compound; symmetry; system; method; calculated E_gap [eV]; expt.
Al₂InAs₃; P3m1; -; DFT (LDA); 0.87; -
zinc-blende ZnSe; F-43m; -; PBE+SOC; 1.22; band gap = 2.71 eV (zincblende, 300 K)
rhombohedral BaTiO3; R3m; -3% uniaxial strain along [0001]; DFT-HSE06; 3.47; unstrained BaTiO3 (tetragonal, P4mm): band gap = 3.3 eV
orthorhombic FeSe₂; -; at 2 gigapascals; GW (G₀W₀@PBE); 0.72; FeSe2 (Pnnm) at ambient pressure: band gap = 0.9 eV
cubic Li₃Sb; -; -; PBEsol+D3; 0.63; band gap = 1.25 eV (β)
zinc-blende CdTe; -; ε_[110] = +0.8%, uniaxial; DFT-HSE06; 1.54; unstrained CdTe (zincblende, F-43m): band gap = 1.43 eV (298 K)
AlGaN₂; P4/mmm; uniaxial ε_[110] = +1.5%, ε⊥ = 0; PBE0@PBE; 2.96; -
Mg₃Sb₂; P3̄m1; ε_[112̄0] = -1%, uniaxial; GW (G₀W₀@PBE); 0.57; unstrained Mg3Sb2 (P-3m1): band gap = 0.82 eV (0 K)